DFT results

BiSr5As2 (I4/mcm)
functional: r2SCAN+rVV10
net spin moment: 0.0 Bohr magnetons per atom

Pt2IrFe2 (Immm), Mössbauer signal from 193Ir nuclei
functional: DFT (r2SCAN)
Ir Mössbauer ΔEQ: 2.42 mm/s
principal component of the electric field gradient at the iridium site: 13.9 ×10²¹ V/m²
iridium electric field gradient (EFG) asymmetry parameter: 0.91

amorphous Sb23As17Se60
functional: hybrid DFT (HSE06)
remark: a learned potential made the glass; the network and its density may be an artifact of the potential
theoretical energy gap excluding band tails: 2.004 eV

YSc5Ga3 (P63/mcm)
functional: DFT (r2SCAN)
spin wave stiffness D: 309 meV Å²
magnetic exchange stiffness (Aex): 1.7 pJ/m

ZnCd4Te5 (R3m), n-type carriers
functional: r2SCAN + SOC
peak relaxation-time-normalized power factor at room temperature: 1.2 ×10¹⁰ W/(m K² s)
peak relaxation-time-normalized power factor at 600 K: 3.2 ×10¹⁰ W/(m K² s)
peak relaxation-time-normalized power factor at 900 K: 5.7 ×10¹⁰ W/(m K² s)

Ni5S4 (I-42m)
functional: DFT (r2SCAN)
spin wave stiffness D: 254 meV Å²
magnetic exchange stiffness (Aex): 0.91 pJ/m

alpha-V2O5 (Pmmn), Si on V's site
functional: r2SCAN+rVV10 with HSE06 band edges
charge-state transition level (+/2+) referenced to the VBM: 1.24 eV
charge-state transition level (+/2+) under the CBM: 2.03 eV
charge-state transition level (0/+) referenced to the VBM: 1.59 eV
charge-state transition level (0/+) under the CBM: 1.67 eV

CuPt2Ni5 (I4/mmm)
functional: DFT (r2SCAN)
principal component of the electric field gradient at the platinum site: 8.00 ×10²¹ V/m²
platinum electric field gradient (EFG) asymmetry parameter: 0.00

a-Te-Se-Sb (34 at.% Se and 12 at.% Sb, balance Te)
functional: r2SCAN with HSE06's shift
theoretical Tauc optical gap: 0.918 eV
refractive index at 1550 nm: 3.811

CaAuGaAl (Cmc21), 197Au Mössbauer spectrum
functional: DFT (r2SCAN)
Au Mössbauer ΔEQ: -0.83 mm/s
principal component of the electric field gradient at the gold site: -6.93 ×10²¹ V/m²
gold electric field gradient (EFG) asymmetry parameter: 0.89

RuGaCu2O4 (P-3m1)
functional: DFT (r2SCAN)
first-neighbor distance r(Cu–O): 1.83 Å
first-neighbor distance r(Ga–O): 1.99 Å
first-neighbor distance r(Ru–O): 2.05 Å

Sn2Al2Ca2O9 (Pbcn), Cr substitutional on Sn (CrSn), growth conditions most conducive to defect formation
functional: r2SCAN with HSE06 band edges
ΔEf(q = +1) with the Fermi energy at the VBM: -1.04 eV
ΔEf(q = 0) with the Fermi energy at the VBM: 0.77 eV